Simulation summary

1. amorphous 1:1:4 indium-gallium-zinc oxide, H atom (neighbours Ga at 1.65 Å (which has 3 O), Zn at 1.74 Å (3 O); nearest O at 2.67 and 2.72 Å) at an O vacancy holding one H (charge -1; as H on metal; the missing O was bonded to 1 Ga and 2 Zn; nearest metals Ga at 1.9 Å, Zn at 2.0 Å, Zn at 2.5 Å, Zn at 3.5 Å and Zn at 3.6 Å): r²SCAN (remark: such values missed their lab check, which had only other elements; a learned potential made the glass; metals trap two of the electrons, and in HSE06 such forms are almost never as stable as charge +1; includes a lasting rearrangement of the glass) quadrupole coupling C_Q of ²H 0.060 MHz, field-gradient asymmetry η 0.53
2. reaction Ti(CH3CH(CH3)O)4(NH3)* → Ti(CH3CH(CH3)O)3(NH3)* + CH3CH(CH3)O* on N/Ti-terminated TiN(100): rev-vdW-DF2 (remark: this method missed its lab check) activation barrier from the adsorbed reactant 1.09 eV
3. two-atom system of uncharged Zr and Bi in free space, lowest electronic state found, head-on collision, vs. center-of-mass energy: scalar-relativistic LDA (remark: not checked against measurements; lacks spin-orbit coupling, which matters here) distance of closest approach (at 1 eV) 2.027 Å, distance of closest approach (at 3 eV) 1.957 Å, distance of closest approach (at 10 eV) 1.798 Å, distance of closest approach (at 30 eV) 1.565 Å, distance of closest approach (at 100 eV) 1.266 Å
4. adsorbate-free β-Ga2O3(010), C atom (in C2H3O2; bonded to 2 O and C) of reacted acetic acid (split into C2H3O2 (on Ga) and H (on O)), surface coverage 0.73 nm⁻²: r2SCAN ΔSCF on r2SCAN+rVV10 geometries (remark: not checked against measurements; the surface is metastable, as it has a lower form; other products may be lower) initial-state part of the C 1s shift (relative to C bonded to 2 O and C in gaseous AcOH) 1.81 eV
5. (0001) surface of LaF3, reaction La(NMe2)3* → La vacancy + La(NMe2)3(g) at a top La atom (originally bonded to 9 F), periodic surface cell, 1.33 nm² in area: HSE06-D3(BJ)//r2SCAN+rVV10 (remark: not checked against measurements; a state may be metastable) desorption energy of the etch product 4.88 eV
6. amorphous InGaZnO4 with a surface OH density of 6.9 nm⁻², surface O atom (bonded to Zn and Ga, and to O of the adsorbate; 0.6 Å below the adsorbate-free surface's top heavy atom) beside intact adsorbed O3, surface coverage 0.86 nm⁻²: r2SCAN on r2SCAN+rVV10 geometries (remark: one small patch, and a learned potential made the glass; the surface is metastable, as it has a lower form; a bond of the surface opens; less sure, as electrons probably drifted into a level that the hole pulls down) Bader charge of O (with the core hole, counting its charge) -0.45 e
7. reaction CH3CH* + O* → CH3C* + OH* on the Rh(211) surface: optB88-vdW//rev-vdW-DF2 (remark: the same calculation in rev-vdW-DF2 missed its lab check) activation barrier from the separately adsorbed reactants 1.30 eV
8. bond scission in adsorbed SiHBr yielding SiBr* + H* on the Si/Ti-terminated (131) plane of the C54 polymorph of TiSi2 (Miller indices for a < b < c): harmonic transition-state theory on optB88-vdW//rev-vdW-DF2 (remark: the same calculation in rev-vdW-DF2 missed its lab check on barriers; further bonds break past the saddle) log10 of the forward rate constant in s⁻¹ (200 °C) 6.7, log10 of the forward rate constant in s⁻¹ (300 °C) 8.0, log10 of the forward rate constant in s⁻¹ (400 °C) 8.9
9. Cu adatom on free-standing single-layer 1H-MoS2 under 4% biaxial tensile strain, with one S vacancy in the top face and one in the bottom face as close as possible: r2SCAN+rVV10 (remark: this method missed its lab check) binding energy (at its deepest site, against the free atom, positive if bound) 3.59 eV, energy relative to the free atom (at the transition state for passing through) -2.76 eV, energy relative to bulk Cu (at its deepest site) 0.54 eV, energy relative to bulk Cu (at the transition state for passing through) 1.38 eV, energy relative to an adatom on the pristine sheet (at its deepest site) -1.34 eV, energy relative to an adatom on the pristine sheet (at the transition state for passing through) -0.50 eV
10. the gas-phase ion-pair formation e⁻ + BH(NEtMe) → B(NEtMe)⁺ + H⁻ + e⁻: ωB97M-V//ωB97X-D3(BJ) (remark: not checked against measurements) thermochemical threshold energy at 0 K 10.20 eV
11. hexagonal Ti2PbC (space group P6_3/mmc): r2SCAN + Boltzmann transport (remark: this method missed its lab check) phonon-limited resistivity at 673 K (along a) 37.2 μΩ cm, phonon-limited resistivity at 673 K (along c) 140 μΩ cm, phonon-limited resistivity at 673 K (averaged over directions) 49.2 μΩ cm
12. La-doped wurtzite Al0.83Sc0.17N with La on 4.17% of cation sites, stress-free, Al38Sc8La2N48 SQS supercell, one configuration, monodomain: r²SCAN (remark: not checked against measurements) piezoelectric constant e33 1.74 C/m², piezoelectric constant e31 -0.63 C/m², piezoelectric constant e15 -0.37 C/m², piezoelectric constant e31,f of a clamped film -1.35 C/m²
13. α-cristobalite SiO2(101) with 4.9 single silanols per nm², reaction O-ZrCl3* + H2O + H2O → O-ZrCl2(OH)* + HCl + H2O (co-reactant's ligand exchange; following O-H* + ZrCl4 → O-ZrCl3* + HCl; the grafted Zr is bonded to one O and one OH of the surface), 1.63 nm² cell: transition-state theory on HSE06-D3(BJ)//r2SCAN+rVV10 (remark: r2SCAN+rVV10 missed its lab check on barriers; the products lie above the transition state) log10 of the rate constant of crossing the barrier in s⁻¹ (from the adsorbed state, 100 °C) -1.7, log10 of the rate constant of crossing the barrier in s⁻¹ (from the adsorbed state, 200 °C) 1.7, log10 of the rate constant of crossing the barrier in s⁻¹ (from the adsorbed state, 300 °C) 3.8, log10 of the rate constant of crossing the barrier in s⁻¹ (from the adsorbed state, 400 °C) 5.4
14. clean amorphous HfO2, reaction [C2H6N]* + MoO2Cl2 → Cl* + [C2H6N]MoO2Cl at a full inhibitor layer of (dimethylamino)trimethylsilane (bound by SiMe3(NMe2) → SiC3H9* + C2H6N*; 0.8 per nm²), 1.19 nm² supercell, gas pressure 10 Pa: transition-state theory on HSE06-D3(BJ)//r2SCAN+rVV10 (remark: not checked against measurements; from a constrained structure, not a true saddle; one patch of a glass that a learned potential made; with estimated vibrations) Arrhenius activation energy of the reaction from the adsorbed state (400 °C) 1.36 eV, log10 of the rate constant of the reaction from the adsorbed state in s⁻¹ (400 °C) 3.0, log10 of the reaction probability per collision (400 °C) -1.8
15. second transition state in the aqueous cleavage of the Si-O bond of SiF3-OB(OH)3⁻ (a cluster model of borosilicate glass) by F⁻, 3 further explicit waters, etchant at 1 mol/L, associative path; at this point: Si-O forms: ωB97M-V/SMD//B3LYP-D4 (remark: continuum solvation is poor at so high a charge) Si-O Wiberg bond order (bond to the leaving group) 0.69, intrinsic atomic orbital charge on the central Si 2.00 e, intrinsic atomic orbital charge on the leaving O -0.91 e, Si-O Wiberg bond order (forming bond) 0.10
16. gaseous SiMe3(OEt), name: ethoxytrimethylsilane: ωB97X-D3(BJ) Hirshfeld charge on the Si atom 0.43 e, least positive Hirshfeld charge on one methyl ligand -0.10 e, most positive Hirshfeld charge on one methyl ligand -0.08 e, Hirshfeld charge on the ethoxo ligand -0.16 e
17. wurtzite AlN (space group P63mc), Sc on Al's site next to interstitial H, charge -1, Cs symmetry, local vibrational mode: the 3rd highest of 3: RPBE at r2SCAN's lattice harmonic wavenumber 1268 cm-1
18. the gas-phase dissociation Hf(NMe2)(OMe)⁺ → Hf(OMe) + NMe2⁺: ωB97M-V//ωB97X-D3(BJ) (remark: not checked against measurements; a ground state's spin is unsure; the ion is taken intact, though it has a lower isomer) dissociation energy at 0 K 6.61 eV
19. first transition state in the aqueous cleavage of the Si-Si bond of Si(GeH3)2(OH)-SiH3 (a cluster model of SiGe) by water, 3 further explicit waters, in pure water, direct path with no adduct; at this point: Si-O forms, Si-Si breaks and H transfer: B3LYP-D4/C-PCM Si-Si distance (bond to the leaving group) 3.469 Å, magnitude of the imaginary frequency 68 cm-1, Si-O distance (forming bond) 1.702 Å, angle between the forming bond and the bond to the leaving group 170 degrees
20. gas-phase dissociative ionization e⁻ + AsH2(tBu) → AsH(tBu)⁺ (rearranged) + H + 2 e⁻: r2SCAN-D4//ωB97X-D3(BJ) (remark: not checked against measurements) thermochemical threshold energy at 0 K 10.74 eV
21. the gas-phase dissociative electron attachment e⁻ + HfCl(OH) → HfCl + OH⁻: PBE0-D3(BJ)//ωB97X-D3(BJ) (remark: not checked against measurements; the spin-orbit correction may lower a closed shell slightly too much) thermochemical threshold energy at 0 K 4.02 eV
22. gas-phase reaction Bi(NHtBu)3 → Bi(NH2)(NHtBu)2 + Me2C=CH2: transition-state theory on r2SCAN-D4//PBE0-D3(BJ) (remark: not checked against measurements) log10 of the high-pressure rate constant in s⁻¹ (200 °C) -13.2, log10 of the high-pressure rate constant in s⁻¹ (300 °C) -8.5, log10 of the high-pressure rate constant in s⁻¹ (400 °C) -5.1
23. an O vacancy with added Cl near the interface of amorphous Al2O3 on bixbyite In2O3(001), 7.3 Å into the bixbyite In2O3 from interface 1: HSE (remark: one site in one model; not checked against measurements) passivation reaction energy (negative if exothermic) exchanging atoms with Cl2 molecules (Fermi level at mid-gap of bixbyite In2O3) -0.09 eV, passivation reaction energy (negative if exothermic) from HCl, releasing 1/2 H2 (Fermi level at mid-gap of bixbyite In2O3) 0.89 eV
24. hydroxylated monoclinic ZrO2(-111), with 4.5 bridging OH per nm², reaction [C6H6N]* + Hf(NMe2)4 → NMe2* + [C6H6N]Hf(NMe2)3* (Hf(NMe2)4 = tetrakis(dimethylamido)hafnium) at a full inhibitor layer of aniline (bound by aniline + OH* → C6H6N* + H2O; 2.3 per nm²), 1.33 nm² cell: ωB97M-V//r2SCAN+rVV10 (remark: not checked against measurements; from a constrained structure, not a true saddle; the top may be a constrained point on the way into the layer) transition-state energy (relative to the separated reactants) -0.45 eV
25. gas-phase dissociative electron attachment e⁻ + SnMe2(OH)2 → SnMe(OH)2⁻ + CH3: B2GP-PLYP-D3(BJ)//ωB97X-D3(BJ) (remark: not checked against measurements) thermochemical threshold energy at 0 K 0.55 eV
26. bare Ru(0001), C atom (in C8H8O2Ru; bonded to 2 H and 2 C; one of 2 alike) of reacted tricarbonyl(1,3-cyclohexadiene)ruthenium (split into C8H8O2Ru (on Ru) and CO (on Ru)), coverage 0.99 per nm²: r2SCAN on r2SCAN+rVV10 geometries (remark: other products may be lower; a charge-transfer final state, so the main line may lie higher) Bader charge of C (with the core hole, counting its charge) -1.05 e, adsorbate's gain of Bader electrons with the core hole (which overstates the charge transfer) 0.73
27. gamma-InSe (space group R3m), interstitial P atom: r2SCAN+rVV10 with HSE06 band edges (remark: a lower state may be missing; unreliable, as a larger cell changes the relaxation energy greatly) relaxation energy (hole capture at charge -1) 0.23 eV, mean phonon energy (hole capture at charge -1) 14 meV
28. layered hexagonal (held flat) Al0.67Sc0.33N with Y on 8.33% of the cation sites, stress-free, one quasi-random Al28Sc16Y4N48 cell: r2SCAN+rVV10 (remark: not checked against measurements) energy relative to the wurtzite phase 89.3 meV per formula unit
29. complexation reaction [TaO(OH)3(H2O)2] + H3PO4 ⇌ [Ta(HPO4)(OH)3(H2O)2] + H2O in aqueous medium, ligand, in any protonation state: phosphate: r2SCAN-D4/SMD//B3LYP-D4 with no outer waters (remark: not checked against measurements, and ωB97M-V/SMD's mean absolute error on binding constants is 8.1 log units) log10 of the equilibrium constant at 25 °C 8.7
30. S-adsorbed Ir(111) (θ = 11.8 S/nm², initially adsorbate-free surface), reaction H2S(g) → S(surface) + H2(g), periodic surface cell, 0.76 nm² in area: r2SCAN+rVV10 (remark: this method missed its lab check; a rebuilt layer, which a real surface needn't reach) mean reaction energy (from zero up to this coverage) -1.10 eV
31. two-atom system of uncharged Cl and Tl in free space, lowest electronic state found, relative to the separated-atom limit: scalar-relativistic LDA (remark: not checked against measurements; lacks spin-orbit coupling, which matters here) interaction energy (1 Å apart) 153.6 eV, interaction energy (1.1 Å apart) 99.52 eV, interaction energy (1.2 Å apart) 64.99 eV, interaction energy (1.3 Å apart) 42.12 eV, interaction energy (1.4 Å apart) 26.65 eV, interaction energy (1.5 Å apart) 16.09 eV
32. reaction Ta(N(CH3)2)5(NH3)* → Ta(N(CH3)2)5* + NH3* on N-terminated ε-TaN(10-11): harmonic transition-state theory on optB88-vdW//rev-vdW-DF2 (remark: the same calculation in rev-vdW-DF2 missed its lab check on barriers) log10 of the forward rate constant in s⁻¹ (200 °C) 12.2, log10 of the forward rate constant in s⁻¹ (300 °C) 12.4, log10 of the forward rate constant in s⁻¹ (400 °C) 12.5, log10 of the backward rate constant in s⁻¹ (300 °C, per site at unit coverages) -7.9